Calculated properties

DD-r2SCAN predicts that an Oᵢ center in alpha-quartz SiO₂ in P3₂21 (N↑ − N↓ equivalent to 0 μB at q = 0 and 1 μB at q = -1) (remark: a lower electronic state was found; one vibration describes it poorly; such values missed their lab check) has a Huang–Rhys factor S for relaxation in charge state 0 from the geometry of charge state -1 of 110, an accepting-mode phonon energy ħΩ for charge state 0, along the 0/-1 configuration coordinate of 35 meV, an accepting-mode phonon energy ħΩ for charge state -1, along the 0/-1 configuration coordinate of 52 meV and a PL FWHM (0 K, hole capture, initial charge -1) of 0.83 eV.